Simulation summary

[optB88-vdW] MoNbN₂ (P6₃/mmc, No. 194): cell volume per atom = 11 A^3/atom
[r2SCAN] TiPt2CoSi4 (Pm), -1.5% uniaxial strain along [010]: average DOS within approximately ±0.2 eV of the Fermi level = 0.336 states/eV per atom
[PBE] YCoO3 (R3c): mass per unit volume = 6.227 g/cm³, average nearest-neighbour interatomic distance = 1.986 Å, lattice parameter a = 5.383 Å, lattice parameter c = 12.49 Å, average nearest-neighbor distance at the 6-coordinate Co site = 1.933 Å
[PBE] Sc₂YLuO₆ (R32, No. 155): calculated band-gap energy = 3.5 eV
[rev-vdW-DF2] W2SSeTe2 (P3m1), -3% biaxial strain in the (0001) plane: cell volume per atom = 21 A^3/atom
[PBE] CaSrSTe (R3m, No. 160), -1% uniaxial strain along [0001]: lattice parameter a = 4.397 Å, lattice parameter c = 21.50 Å, mass per unit volume = 3.977 g/cm³, average nearest-neighbour interatomic distance = 3.035 Å, minimum distance from S to its nearest neighbors = 2.973 Å, maximum first-shell S–neighbour separation r_max = 3.049 Å
[PBEsol] Ba₂Ag₂PBi (P-6m2, No. 187): min. optical phonon freq. at Γ (imag. as negative) = 30.54 1/cm
[PBE] NiPtW₂ (Pmmm, No. 47), +0.5% biaxial strain in the (001) plane: average DOS within approximately ±0.2 eV of the Fermi level = 0.822 states/eV per atom, mean Fermi velocity ⟨v_F⟩ = 3.478 10⁵ m/s, strain energy = 1.333 meV/atom, average of the two in-plane principal stresses (tension taken as positive) = 2.816 GPa